Calculated properties

Crystal, Symmetry, Method, D_calc [g cm⁻³], Mean nearest-neighbour distance [angstrom], Lattice parameter a [angstrom], Cell parameter along the c axis [angstrom], "⟨dNN⟩ (Bi site, 4-fold coordination) [angstrom]"
In4GaAs4Bi, "R3m, rhombohedral", r2SCAN, 5.904, 2.616, 4.356, 53.29, 2.755